* MoSi₂ (space group #139), Moᵢ, lowest-energy non-dumbbell interstitial found, in an open site: RPBE + dilute-defect thermodynamics with r2SCAN vibrations (remark: not checked against measurements; may not be converged with the cell's size) log10 of the equilibrium concentration per lattice site at 400 °C (stoichiometric crystal) -64.9, log10 of the equilibrium concentration per lattice site at 400 °C (0.2 at.% excess Mo) -45.4, log10 of the equilibrium concentration per lattice site at 400 °C (0.2 at.% excess Si) -77.5